Simulation summary

Ir(111), with a quarter layer of O in fcc hollows (2×2), band of the umbrella of CH3 bonded to Pt (the lower in wavenumber of 2 such; 2 modes per cell) at the reacting site after the step Pt(MeCp)Me3 → C9H15Pt* + H* (Pt(MeCp)Me3 dissociates at a C-H bond of the ring's methyl), cell covering 1.0 square nanometres
functional: DFT-PBEsol
remark: not checked against measurements; the product may have lower forms
surface-normal component of the infrared intensity per cell: 1.5 km/mol

wurtzite gallium nitride, complex formed by a cadmium substitutional on gallium and a sulfur substitutional on nitrogen, charge +1, spin 1/2, about C1 symmetry, nucleus: N with 3 Ga at 1.90 to 1.92 Å and 1 Cd at 2.10 Å, 3.63 Å from the atom with the most spin
functional: hybrid DFT (HSE06)
p-projected spin magnetization within the atom's PAW sphere: 0.054 electrons

zinc telluride (space group F-43m, No. 216), silicon substitutional on zinc, neutral, off-site Si, vacancy–interstitial-like, defect concentration 1×10²⁰ cm⁻³
functional: HSE06 (partly with r2SCAN force constants) + T-matrix and Boltzmann transport
remark: the same calculation in r2SCAN missed its lab check
mean phonon-defect scattering rate at 0.5 THz (force-constant perturbation only): 0.19 ns⁻¹
mean phonon-defect scattering rate at 1 THz (force-constant perturbation only): 6.6 ns⁻¹
mean phonon-defect scattering rate at 1.5 THz (force-constant perturbation only): 53 ns⁻¹
mean phonon-defect scattering rate at 2 THz (force-constant perturbation only): 60 ns⁻¹

diamond cubic Si (space group Fd-3m), Ga on Si's site next to interstitial Cr, charge 0, spin 5/2, about C3v symmetry, nucleus: Si with 4 Si at 2.32 to 2.42 Å and 1 Cr at 2.50 Å, 2.5 Å from the atom with the most spin, mean of 3 alike
functional: PBEsol on HSE06 geometries
remark: the isotropic part lacks core polarization
Si-29 contact hyperfine constant: 5.30 MHz
silicon-29 dipolar hyperfine coupling constant (A∥ − A_iso)/2: 1.06 MHz

rutile titanium dioxide (space group P42/mnm, No. 136), rhodium substitutional on titanium, charge +1, spin 1, about Cs symmetry, nucleus: O with 3 Ti at 1.93 to 1.98 Å, 3.53 Å from the atom with the most spin, mean of 2 alike
functional: PBEsol on HSE06 geometries
isotropic hyperfine interaction with the oxygen-17 nucleus: -1.49 MHz
A_dip(¹⁷O) (A∥ = A_iso + 2A_dip): -0.81 MHz
e²qQ/h for ¹⁷O: 1.21 MHz
spin-up minus spin-down electron count in the atom's Voronoi cell: 0.018 electrons

(110) surface of CuBr, reaction Cu* + Br* → Cu vacancy + CuBr(g) at a top Cu atom (originally bonded to 3 Br), simulation cell with a 1.78 nm² cross-section parallel to the surface
functional: HSE06-D3(BJ)//r2SCAN+rVV10
remark: not checked against measurements; the whole slab distorted, so it may not be the real surface
energy change on desorption of the etch product: 3.14 eV

non-crystalline InGaZnO4 formed by cooling at 3 kelvin per picosecond, O atom (bonded to 4 In; 2.98 Å from the defect) at an O vacancy holding one H (charge -1; as H on metal; the missing O was bonded to 2 In and 1 Zn; nearest metals In at 1.8 Å, In at 1.9 Å, Zn at 2.2 Å, Ga at 3.3 Å and Zn at 3.5 Å)
functional: DFT (r2SCAN)
remark: not checked against measurements; a learned potential made the glass; it may ionize in a larger cell; metals trap two of the electrons, and in HSE06 such forms are almost never as stable as charge +1; without the cell's charged background, about 0.2 eV higher per unit of positive charge; with the core hole its sign may differ
O 1s binding energy shift without final-state effects, relative to the O average in the defect-free film: -0.37 eV
initial-state ΔBE(O 1s) vs. the same atom without the defect: -0.40 eV

4H-SiC (space group P63mc), Be on Si's site next to vanadium (V, which isn't a vacancy) on Si's site, 4H polytype, charge -2, spin 1/2, on the hexagonal site of Si and the quasi-cubic site of Si, about Cs symmetry, nucleus: Si with 4 C at 1.87 to 1.91 Å, 3.21 Å from the atom with the most spin, mean of 2 alike
functional: PBEsol on HSE06 geometries
spin-up minus spin-down electron count in the atom's Voronoi cell: 0.013 electrons

amorphous phase of In-Ga-Zn-O with 3:2:1 cation stoichiometry, O atom (neighbours Ga at 1.84 Å (which has 4 O), Ga at 1.88 Å (4 O), Zn at 2.00 Å (5 O)), no defects, quench #8, broadening = 1 eV, energy calibrated to expt. ZnO peak
functional: LAK with a full core hole on r2SCAN geometries
remark: not checked against measurements; a learned potential made the glass
oxygen K-edge photoabsorption cross section at peak 1 of 3: 1.01 Mb
peak absorption cross section at the oxygen K edge (2nd peak out of 3): 1.02 Mb
peak absorption cross section σ_peak at the oxygen K edge (3rd peak out of 3): 0.37 Mb

ferroelectric orthorhombic hafnium oxide, complex formed by a carbon substitutional on oxygen and a titanium substitutional on hafnium, charge +1, spin 1/2, on the O site with 3 Hf at a mean 2.10 Å, about C1 symmetry, nucleus: O with 2 Hf at 2.03 to 2.08 Å and 1 Ti at 2.17 Å, 2.78 Å from the atom with the most spin
functional: r2SCAN on HSE06 geometries
remark: this charge is never the stable one; the electron may be partly the host's own; in a test radical the isotropic part was over 25% off the all-electron value
isotropic hyperfine interaction with the oxygen-17 nucleus: -8.49 MHz
A_dip(¹⁷O) (A∥ = A_iso + 2A_dip): -3.56 MHz

(100)-oriented orthorhombic Hf0.5Zr0.5O2 on amorphous SiO2, O atom (bonded to 3 Si at 1.69 to 1.78 Å; 4.2 Å from the defect's centre; 6.3 Å into the amorphous SiO2 from the other interface) at an O vacancy (charge +2; 3.0 Å into the amorphous SiO2 from the interface) in a stack
functional: hybrid DFT (HSE06)
remark: one small model of the interface; the alloy is an ordered stand-in
ground-state IAO charge of O: -0.86 e

hydroxylated wurtzite ZnO(0001) surface with a bridging OH density of 5.6 nm⁻², reaction O-Ga(NMe2)2* + H2O → O-Ga(NMe2)(OH)* + HNMe2 (co-reactant's ligand exchange; following O-H* + Ga(NMe2)3 → O-Ga(NMe2)2* + HNMe2; the grafted Ga is bonded to one O and one OH of the surface), cell cross-section 1.08 nm² parallel to the surface
functional: rev-vdW-DF2//r2SCAN+rVV10
remark: not checked against measurements; the polar slab has an unscreened field
E_ads of the unreacted molecule (negative = bound): -1.20 eV
energy of the separated products relative to the separated reactants: -0.38 eV
energy change from separated reactants to products still adsorbed on the surface: -0.54 eV
energy needed to release the adsorbed product into the gas phase: 0.16 eV

the reaction WBr5* → WBr4* + Br* on Si-terminated tetragonal WSi2(112) precovered with 3.2 N(CH3)2 per nm², 1.24 nm² cell
functional: harmonic transition-state theory on rev-vdW-DF2
remark: this method missed its lab check on clean surfaces' barriers; the barrier may be too high, as the path starts above the reactants' lowest state; the surface itself rearranges; the layer rearranges into a higher form than its reference, and a lower one may exist; may be too fast, as any rise to the separated fragments isn't counted
decadic logarithm of the forward rate coefficient in s⁻¹ at 200 °C: 6.4
decadic logarithm of the forward rate coefficient in s⁻¹ at 300 °C: 7.5
decadic logarithm of the forward rate coefficient in s⁻¹ at 400 °C: 8.3
log10 of the unblocked reaction probability per gas-surface encounter at 300 °C (no blocking by the layer): 0.0

cleavage of the Si–N bond in the cluster model Si(OSiH3)2(NH2)–NHSiH3 of silicon oxynitride by OH⁻ and N(CH3)4⁺ in water, reactants plus 3 explicit H2O, preformed etchant complex conc. 1 M, associative mechanism
functional: PBE0-D3(BJ)/SMD//B3LYP-D4
remark: this method missed its lab check; probably overstates the barrier, as another protonated group would leave first; ωB97M-V's Si-N barriers are far below those from measured etch rates
ΔG‡ at 25 °C (maximum rise in G from the reactants or any prior on- or off-path minimum): 46.4 kJ/mol
log10 of the pseudo-first-order Eyring rate constant per bond in s⁻¹ at 25 °C and 1 mol/L preassociated etchant: 4.7

amorphous In-Zn mixed oxide with a molar In-to-Zn ratio of 2:1, In atom (bonded to 5 O and 1 H; to 5 O without the defect; 2.31 Å from the defect) at an O vacancy holding two H (charge 0; as two H on metals; the missing O was bonded to 4 In; nearest metals In at 1.9 Å, In at 2.1 Å, In at 2.4 Å, In at 2.6 Å and In at 3.4 Å)
functional: DFT (r2SCAN)
remark: such values missed their lab check, which had only other elements; a learned potential made the glass; the sign means little, as η is near 1
¹¹⁵In quadrupolar coupling constant C_Q: 116 MHz
ηQ: 0.93

monoclinic gallium oxide, complex formed by a calcium substitutional on gallium and an oxygen-site vacancy, mean bond lengths 1.91 Å to the 3 Ga neighbours of the O site and 2.00 Å to the 6 O neighbours of the Ga site, net magnetization 1 μB at charge +2 and 0 μB at charge +1, metastable configuration of charge +2
functional: DD-r2SCAN
remark: such values missed their lab check
Franck–Condon relaxation energy in charge state +2 after a vertical transition from charge state +1: 1.22 eV
S (q = +2, from the q = +1 geometry): 36
effective phonon energy ħΩ in charge state +2, along the +2/+1 configuration coordinate: 29 meV
Franck–Condon relaxation energy in charge state +1 after a vertical transition from charge state +2: 1.45 eV
S (q = +1, from the q = +2 geometry): 38
effective phonon energy ħΩ in charge state +1, along the +2/+1 configuration coordinate: 33 meV

HCOOH* → CHOH* + O* on Ru(10-15) at a p-cymene precoverage of 0.6 nm⁻², 1.69 nm² cell, cymene: p-cymene
functional: harmonic transition-state theory on r2SCAN+rVV10//rev-vdW-DF2
remark: the same calculation in rev-vdW-DF2 missed its lab check on clean surfaces' barriers; the barrier may be far too high, as the path may not begin at the reactant's lowest pose; the search may have missed a lower arrangement of the layer; any barrier to entering the layer is left out
log10 of the unblocked reaction probability per gas-surface encounter at 300 °C (no blocking by the layer): 0.0

α-cristobalite SiO2(101) with 4.9 single silanols per nm², band of the Si-O stretch of OH bonded to Si (mixed with the motion of the slab's own bonds; 2 modes per cell) at the reacting site after the step O-HfCl3* + tBuOH → O-HfCl2(OtBu)* + HCl (earlier: HfCl4 binds at O-H and loses Cl as HCl), 1.6 nm² cell
functional: rev-vdW-DF2
remark: not checked against measurements; the product may have lower forms
surface-normal component of the infrared intensity per cell: 53 km/mol

amorphous Ga-Zn mixed oxide with a molar Ga-to-Zn ratio of 1:5, O atom (neighbours Zn at 1.95 Å (which has 4 O), Zn at 1.97 Å (4 O), Zn at 1.98 Å (4 O), Zn at 1.99 Å (4 O)), non-defective cell, melt-quench realization 4
functional: HSE06 ΔSCF on r2SCAN geometries
remark: not checked against measurements; a learned potential made the glass
O 1s core-level binding energy shift relative to the O average in the defect-free film: -0.08 eV

monoclinic ZrO2 (space group P21/c), Hf on Zr's site next to N on O's site, charge 0, spin 1/2, on the O site with 3 Zr at a mean 2.09 Å, about C1 symmetry, nucleus: Zr with 6 O at 2.07 to 2.28 Å and 1 N at 2.12 Å, 2.12 Å from the atom with the most spin
functional: DD-PBE0 on HSE06 geometries
remark: this charge is never the stable one
quadrupole interaction constant eQV_zz/h for zirconium-91: -22.3 MHz
spin-up minus spin-down electron count in the atom's Voronoi cell: 0.006 electrons

breaking by OH⁻ in the presence of N(CH3)4⁺, in water, of the Si-Si bond of a corner SiH-Si on a ten-atom silicon cage capped with H (a (111)-face cluster model of silicon), reactants plus 3 explicit H2O, preformed etchant complex conc. 1 M, associative mechanism
functional: r2SCAN-D4/SMD//B3LYP-D4
remark: this method missed its lab check
Gibbs free energy barrier at 25 °C (largest rise from the reactants or any preceding minimum): 52.8 kJ/mol
log10 of the pseudo-first-order Eyring rate constant per bond in s⁻¹ at 25 °C and 1 mol/L preassociated etchant: 3.5

Ge(100)-(2×1), with one H on each dimer atom, reaction Ge-H* + AlCl3 → Ge-Cl* + AlHCl2 (ligand's swap with surface hydrogen), 1.28 nm² cell
functional: r2SCAN+rVV10
TS distance between the Ge and Cl atoms that become bonded: 2.70 Å
TS distance between the Al and H atoms that become bonded: 1.64 Å
transition-state interatomic distance of the Ge–H bond broken in the reaction: 1.99 Å
transition-state interatomic distance of the Al–Cl bond broken in the reaction: 2.19 Å
lower limit of the transition-state imaginary frequency: 143 cm^-1

α-alumina, gold substitutional on aluminum, spin state with total moment 2 μB for defect charge 0 and 1 μB for defect charge -1
functional: HSE06 + one-dimensional multiphonon theory
remark: the carrier changes its orbital on the way; other routes probably dominate; depends on where the coupling is taken; such values missed their lab check badly, and real capture can be far faster
direct multiphonon-emission cross section for valence-band hole capture at room temperature, q = -1: 2.2e-24 cm²
direct multiphonon-emission cross section for valence-band hole capture at 450 K, q = -1: 1.8e-23 cm²
hole capture coefficient Cp at room temperature by direct multiphonon capture, initial charge state -1: 1.7e-17 cm³/s
thermal activation energy of σp near 300 K, hole capture by the defect in charge state -1: 0.11 eV

InGaZnO4 (R3m) with P on 11.1% of the Zn sites (1.4×10²¹ cm⁻³), crystal with Ga and Zn in separate layers, periodic array of neutral dopants, at the undoped r2SCAN lattice, site symmetry m, no spin-orbit coupling
functional: LAK on r2SCAN geometries
remark: not checked against measurements; the host is distorted throughout the cell; another form is close in energy, and other methods may prefer it
EF − E_CBM of the pure host at equal electron concentration with a homogeneous compensating background charge: 1.312 eV

MoSi2 (space group I4/mmm), Os on Mo's site
functional: optB86b-vdW on r2SCAN geometries
remark: not checked against measurements; may not be converged with the cell's size
heat of solution of osmium (references: bulk Os and bulk Mo): 0.87 eV

cubic yttrium oxide (space group Ia-3, No. 206), antimony substitutional on yttrium, at the Y site with 6 O neighbors (average distance 2.28 Å), spin moment 1 μB in the -3 charge state and 0 μB in the -4 charge state
functional: HISS
remark: it has rearranged away from the named sites; one charge is never the lowest (negative U); the same atoms are lower as another defect; the host also self-traps holes; such values missed their lab check
spectral width of the emission at T = 0 K (h⁺ capture, initial q = -4): 0.47 eV

perovskite BaTiO3:Mg,Nb (1 Mg_Ti + 2 Nb_Ti per 8 f.u.), zero-stress geometry with Cm symmetry, lowest-energy atomic arrangement found, axes chosen so that apc ≤ bpc ≤ cpc
functional: DFT-PBEsol
remark: not checked against measurements; includes local shifts around the defects
average polar displacement of Ti along a: 0.065 Å
avg. Ti polar shift ∥ b: 0.108 Å
average polar displacement of Ti along c: 0.108 Å

gas-phase ligand-exchange reaction WF6 + In(CH3)3 → W(CH3)F5 + In(CH3)2F
functional: ωB97X-D3(BJ)
W–F interatomic distance for the bond that reacts in the first reactant: 1.84 Å
Mayer's bond order for the reacting tungsten-fluorine bond in the first-listed reactant: 1.09
q_Hirshfeld(W) in the first reactant: 0.99 e
d(In–C) of the reacting bond in the second reactant: 2.15 Å
MBO of the reacting In–C bond in reactant 2: 1.03
charge on the indium centre in the second reactant by Hirshfeld partitioning: 0.60 e

tetragonal rutile tin dioxide, scandium substitutional on tin, charge 0, spin 1/2, about Cs symmetry, nucleus: Sc with 6 O at 2.02 to 2.26 Å, part of the defect, 2.26 Å from the atom with the most spin
functional: PBEsol on HSE06 geometries
remark: not checked against measurements
scandium-45 quadrupole coupling constant (QCC): -17.9 MHz

Ge_3≡Ge• with added OH near the interface of Al2O3 on Ge(001), 0.3 Å deep in Ge, interface 1, top Al2O3/Ge(001) interface
functional: HISS
remark: one site in one model; shallow levels aren't counted; a lower structure may be missing; the passivant also bonds to other atoms; includes a wider rearrangement of the stack
stable charge state throughout the Ge band gap: 0.00 e

hexagonal La2O3 (space group P-3m1), Y on La's site next to Zr on La's site, charge 0, spin 1/2, about Cs symmetry, nucleus: Y with 6 O at 2.25 to 2.41 Å, part of the defect, 3.95 Å from the atom with the most spin
functional: r2SCAN on HSE06 geometries
remark: this charge is never the stable one
spin-up minus spin-down electron count in the atom's Voronoi cell: 0.004 electrons

HZO (space group Pc, No. 7), complex formed by a nitrogen substitutional on oxygen and a tungsten substitutional on hafnium, polar orthorhombic phase, Hf and Zr in alternate (001) planes, charge 0, spin 1/2, on the O site with 2 Hf and 1 Zr at a mean 2.11 Å, about C1 symmetry, nucleus: W with 1 N at 1.77 Å and 5 O at 1.99 to 2.30 Å, part of the defect and with the most spin
functional: PBEsol on HSE06 geometries
remark: transition-metal guests' couplings missed their lab check; much of the isotropic part may be the PAW potential's error; the PAW potential made test molecules' isotropic parts too large; the orbital term is left out, and may be large; the isotropic part lacks core polarization
isotropic component of the ¹⁸³W hyperfine interaction: -108 MHz